Formula  Symmetry  Case  Functional  Remark  Lattice thermal conductivity at 200 K [W/(m K)]  Lattice thermal conductivity at 400 K [W/(m K)]  Lattice thermal conductivity at 600 K [W/(m K)]
zinc-blende BP  F-43m  H_P, q = -1, S = 1/2, H relaxed off-site, no electron-phonon scattering, defect density 1e20 cm⁻³  r2SCAN + T-matrix and Boltzmann transport  this method missed its lab check on dopants that give free carriers; leaves out scattering by the defect's spin or reorientation  249  126  92.9
bixbyite In2O3  Ia-3  Gd_In, In(C2) site, charge q = 0, n_def = 1e20 cm⁻³  r2SCAN + T-matrix and Boltzmann transport  this method missed its lab check  21.2  9.28  6.19